| Crystal | Symmetry | Case | experiment | Theory | Remark | Result |
|---|---|---|---|---|---|---|
| CdZnO2 | P3m1 | - | - | GGA-PBEsol | - | heat of formation -1.21 eV/atom |
| RuTe2 | Pa-3 | - | - | r²SCAN | - | VRH Poisson's ratio 0.212; longitudinal wave velocity of the polycrystalline aggregate 5.137 km s⁻¹; transverse acoustic velocity vT in polycrystalline form 3.105 km s⁻¹; Debye temperature derived from elastic moduli 363.1 K |
| Sn2GeSi7 | Imm2 | - | - | LDA | - | volume 22.1 Å³ per atom |
| tetragonal V2Se5 | I4/mmm | under 6 GPa pressure | - | GGA-PBEsol | - | volume 23.0 Å³ per atom |
| tetragonal HfCr2N3 | I4/mmm | - | - | GGA-PBE | - | DOS near EF (about ±0.2 eV) 0.307 states/eV per atom; spin polarisation in the vicinity of the Fermi level 19.72 %; largest single-site spin moment (m_max) 2.568 μB |
| tetragonal Pb2Hg3S5 | I-4m2 | - | - | LDA | - | electron effective mass m* 0.29 m_e |
| hexagonal Ir3Ni3GeSi2 | P-6 | (0001) biaxial strain, ε = -2.25% | - | GGA-PBE | - | DOS near EF (about ±0.2 eV) 0.550 states/eV per atom; E_strained − E_unstrained 10.67 meV per atom; mean in-plane stress (negative in compression) -6.093 GPa |
| monoclinic NiPd | C2/m | - | - | EAM (force field) | - | volume 13.1 Å³ per atom |
| corundum-type In2O3 | - | - | formation enthalpy = -925.92 kJ/mol, or -1.9193 eV/atom (α, 298 K) | r²SCAN | doubtful: it includes the strain energy of another functional's geometry | heat of formation -1.85 eV/atom |
| monoclinic Pb2GeSi | C2/m | - | - | GGA-PBE | - | DOS near EF (about ±0.2 eV) 0.406 states/eV per atom |
| rhombohedral IrAl5 | R-3c | (0001) biaxial strain, ε = +1.6% | - | SCAN | - | theoretical bandgap energy 0.00 eV |
| tetragonal MgHg3SeTe3 | P4/mmm | - | - | MACE-MPA-0 (machine-learned potential) | - | second-order elastic constant C44 13.98 GPa |
| A15 V3Ge | Pm-3n | -4.5% biaxial strain in the (001) plane | - | LDA | - | density ρ 7.729 g/cm^3; average nearest-neighbor distance 2.285 Å; minimum distance from Ge to its nearest neighbors 2.522 Å; longest Ge bond length in the first coordination shell 2.654 Å; strain perpendicular to the (001) plane 4.629 % |
| rhombohedral InGa2AlSb4 | R3m | (0001) biaxial strain, ε = -3% | - | r²SCAN | - | E_strained − E_unstrained 20.77 meV per atom; mean in-plane stress (negative in compression) -3.771 GPa |
| monoclinic Ti2Cl3I3 | Pm | uniaxial strain ε = +2.25% along [010] | - | HSEsol | - | largest single-site spin moment (m_max) 0.001 μB |
| D019 Ti3Sn | - | under 9 GPa pressure | - | WC | - | theoretical bandgap energy 0.00 eV |